{"compound": "rhombohedral PbSnSTe", "space_group": "R3m", "method": "PET-MAD-S 1.6 (machine-learned potential)", "formation energy [eV/atom]": -0.45}